{"compound": "the reaction H2* + F* → HF* + H* on Ru(0001)", "method": "rev-vdW-DF2", "remark": "this method missed its lab check", "activation energy relative to the separately adsorbed reactants [eV]": 0.42}
{"compound": "Si3H8* + F* -> SiH3SiH2SiH2* + HF* step on the Ru/Si-terminated CsCl-type RuSi(110) slab", "method": "r²SCAN+rVV10//rev-vdW-DF2", "remark": "the same calculation in rev-vdW-DF2 missed its lab check; an adsorbate has partly split; a lower minimum lies just before the saddle", "activation energy relative to the separately adsorbed reactants [eV]": 1.49}
{"compound": "reaction IrCp(CO)2* + O* → Ir(CO)2* + cyclo[CH(O)CHCHCHCH]* on Ir(211)", "method": "r²SCAN+rVV10//rev-vdW-DF2", "remark": "the same calculation in rev-vdW-DF2 missed its lab check; a pose with a barely broken bond is lower; a much lower path may exist; only an estimate, as no saddle converged", "activation energy relative to the separately adsorbed reactants [eV]": 2.57}
{"compound": "surface reaction H2O_ads + I_ads → HI_ads + OH_ads on Si-terminated NbSi2(10-12)", "method": "optB88-vdW//rev-vdW-DF2", "remark": "the same calculation in rev-vdW-DF2 missed its lab check", "activation energy relative to the separately adsorbed reactants [eV]": 0.71}